First-principles data

harmonic transition-state theory on optB88-vdW//rev-vdW-DF2 predicts that the bond-breaking step that turns adsorbed SiClI3 into adsorbed SiClI2 plus iodine adatom on Ni/Si-terminated NiSi(111) (remark: the same calculation in rev-vdW-DF2 missed its lab check on barriers; the saddle is mainly another motion than the bond's breaking) has a log10 k_f(200 °C) in s⁻¹ of 11.9, a log10 k_f(300 °C) in s⁻¹ of 12.2, a log10 k_f(400 °C) in s⁻¹ of 12.3, a log10 of the reverse rate constant in s⁻¹ at 300 °C, per site at unit coverages of -3.8 and a log10 of the reactive sticking probability at 300 °C of 0.0.
rev-vdW-DF2 predicts that an adlayer of atomic P on Al/Ni-terminated NiAl(110) (0.94 nm² cell) (remark: not checked against measurements) has an average formation energy per adsorbate at a coverage of 14.9 nm⁻², relative to gas-phase PH3 and H2 of -0.53 eV and an average formation energy per adsorbate at a coverage of 17.0 nm⁻², relative to gas-phase PH3 and H2 of -0.48 eV.
LAK predicts that Zr5Pb3Te (space group P6_3/mcm, No. 193) (structure optimized with r2SCAN) has a specific Sharvin conductance, (0001) plane of 0.207 ×10¹⁵ S/m², a specific Sharvin conductance, (10-10) plane of 0.143 ×10¹⁵ S/m², a specific Sharvin conductance, (11-20) plane of 0.144 ×10¹⁵ S/m² and a specific Sharvin conductance, (10-11) plane of 0.188 ×10¹⁵ S/m².
PBEsol ΔSCF on HSE06 geometries gives a Ge atom (bonded to 4 Ge at 2.45 to 2.48 Å; 0.8 Å into the Ge from the interface) in a stack of GeO2/Ge(110) interface (remark: atoms' shifts narrowly missed their lab check; one small model of the interface) a Ge 2p core-level shift with respect to the mean binding energy in the germanium interior of 0.07 eV, an initial-state shift ΔE_B of the Ge 2p level relative to its mean in the interior of the germanium of -0.01 eV and a final-state screening component of the Ge 2p XPS shift from the mean line in the bulk-like region of the Ge of 0.08 eV.
r2SCAN+rVV10 gives the reaction Et2S → C2H5S* + C2H5* (Et2S = diethyl sulfide) on clean W(110) (in-plane cell area 1.13 nm²) a Bader charge on the reacting W atom in the transition state of 0.25 e, a Bader charge on the reacting C atom in the transition state of -0.22 e and a Bader charge on the reacting S atom in the transition state of -0.59 e.
rev-vdW-DF2 predicts that the step TiCl4* + Al* → TiCl3* + AlCl* on Al3Ti(110) with Al termination (remark: this method missed its lab check) has an activation energy E_a (reference: reactants adsorbed separately) of 0.75 eV.
r2SCAN + SOC + Boltzmann transport with a constant mean free path gives Re3P4 (space group C2/m, No. 12) (r²SCAN geometry, b < c < a setting) (remark: not checked against measurements) a Δρ_⊥/ρ_0 (orbital, averaged over three axes, Bλ = 100 T·nm) of 0.87 %, a Δρ_⊥/ρ_0 (orbital, averaged over three axes, Bλ = 1000 T·nm) of 29 %, an orbital Δρ_∥/ρ_0 averaged over three axes at Bℓ = 100 T·nm of 0.58 % and an orbital Δρ_∥/ρ_0 averaged over three axes at Bℓ = 1000 T·nm of 20 %.
RPBE//r2SCAN+rVV10 predicts that the reaction Sc* + 3 F* + 2 pyridine(g) → Sc vacancy + ScF3(py)2(g) (py = pyridine) at a top Sc atom (originally bonded to 5 F) on ScF3(100) (5-fold-coordinated site) (1.62 nm² slab cell) (remark: not checked against measurements; the vacancy's form may be peculiar to r2SCAN+rVV10) has an energy change of the overall reaction per etched atom of 2.77 eV.